First-principles data

compound & space group & case & theory & remark & result \\
\hline
alpha-Ga2O3 & R-3c & interstitial Al, charge +3, no free-carrier scattering, 1e20 defects/cm³, averaged over directions & r2SCAN + T-matrix and Boltzmann transport & this method missed its lab check on dopants that give free carriers; the defect's scattering is probably a little low & lattice thermal conductivity κL at 300 K for a boundary mean free path of 20 nm 4.80 W/m·K; lattice thermal conductivity κL at 300 K for a boundary mean free path of 100 nm 6.85 W/m·K; lattice thermal conductivity κL at 300 K for a boundary mean free path of 1000 nm 9.90 W/m·K \\
3C-SiC & - & point defect Mg_C, charge state +1, 1 unpaired electron, off-center Mg, resembling a vacancy-interstitial pair, phonon-carrier scattering neglected, defect concentration 1×10²⁰ cm⁻³ & HSE06 (partly with r2SCAN force constants) + T-matrix and Boltzmann transport & the same calculation in r2SCAN missed its lab check on dopants that give free carriers; the defect's scattering is probably a little low; leaves out scattering by the defect's spin or reorientation; may not be converged in the phonon mesh; rough, as its electronic state depends on the k-points & lattice thermal conductivity κL at 300 K for a boundary mean free path of 20 nm 25.2 W/m·K; lattice thermal conductivity κL at 300 K for a boundary mean free path of 100 nm 46.0 W/m·K; lattice thermal conductivity κL at 300 K for a boundary mean free path of 1000 nm 67.1 W/m·K \\
corundum (Al2O3) & - & point defect Mn_i, charge state +3, 2 unpaired electrons, free-carrier scattering neglected, defect concentration 1 × 10²⁰ cm⁻³, directionally averaged & HSE06 (partly with r2SCAN force constants) + T-matrix and Boltzmann transport & the same calculation in r2SCAN missed its lab check on dopants that give free carriers; the defect's scattering is probably a little low; leaves out scattering by the defect's spin or reorientation & lattice thermal conductivity κL at 300 K for a boundary mean free path of 20 nm 9.74 W/m·K; lattice thermal conductivity κL at 300 K for a boundary mean free path of 100 nm 15.1 W/m·K; lattice thermal conductivity κL at 300 K for a boundary mean free path of 1000 nm 22.4 W/m·K \\
ZnInGaO4 & R3m, #160 & point defect Sc_In, ordered cell, neutral defect density 1e20 cm⁻³ & PBEsol (partly with r2SCAN force constants) + T-matrix and Boltzmann transport & the same calculation in r2SCAN missed its lab check; the real, disordered material conducts heat much less well & c-axis lattice thermal conductivity κL at 300 K 16.0 W/m·K \\
wurtzite AlN & P63mc & Co on Al's site, charge +1, 5 unpaired electrons, no free-carrier scattering, 1e20 defects/cm³, averaged over directions & r2SCAN + T-matrix and Boltzmann transport & this method missed its lab check on dopants that give free carriers; the defect's scattering is probably a little low; leaves out scattering by the defect's spin or reorientation & lattice thermal conductivity κL at 300 K for a boundary mean free path of 20 nm 29.1 W/m·K; lattice thermal conductivity κL at 300 K for a boundary mean free path of 100 nm 61.9 W/m·K; lattice thermal conductivity κL at 300 K for a boundary mean free path of 1000 nm 113 W/m·K \\
bixbyite In2O3 & Ia-3, #206 & point defect Li_In, In site with C2 point symmetry, q = +1, N_unpaired = 1, no scattering by free carriers, 1×10²⁰ defects per cm³ & r2SCAN + T-matrix and Boltzmann transport & this method missed its lab check on dopants that give free carriers; the defect's scattering is probably a little low; leaves out scattering by the defect's spin or reorientation; rough, as an atom is too loosely held to be harmonic & lattice thermal conductivity κL at 300 K for a boundary mean free path of 20 nm 3.12 W/m·K; lattice thermal conductivity κL at 300 K for a boundary mean free path of 100 nm 4.71 W/m·K; lattice thermal conductivity κL at 300 K for a boundary mean free path of 1000 nm 7.51 W/m·K \\
monoclinic HfO2 & P21/c & interstitial As, charge +3, no free-carrier scattering, 1e20 defects/cm³, axes a < b < c & HSE06 (partly with r2SCAN force constants) + T-matrix and Boltzmann transport & the same calculation in r2SCAN missed its lab check on dopants that give free carriers; the defect's scattering is probably a little low; the host's anharmonic force constants fit less well than usual & lattice thermal conductivity along the a axis at 300 K 9.87 W/m·K; lattice thermal conductivity along the b axis at 300 K 10.2 W/m·K; lattice thermal conductivity perpendicular to the ab plane at 300 K 8.51 W/m·K \\
GaN & - & point defect Al_i, q = +1, defect density 1×10²⁰ cm⁻³, without phonon-carrier scattering, orientational average & HSE06 (partly with r2SCAN force constants) + T-matrix and Boltzmann transport & the same calculation in r2SCAN missed its lab check on dopants that give free carriers; the defect's scattering is probably a little low; rough, as an atom is too loosely held to be harmonic & lattice thermal conductivity κL at 300 K for a boundary mean free path of 20 nm 14.7 W/m·K; lattice thermal conductivity κL at 300 K for a boundary mean free path of 100 nm 29.7 W/m·K; lattice thermal conductivity κL at 300 K for a boundary mean free path of 1000 nm 50.3 W/m·K \\